Simulation summary

When IrNi in C2/m, #12 is calculated with r2SCAN, the d(log moment)/d(log volume) is 4.59 and the bulk modulus (K) is 270 GPa.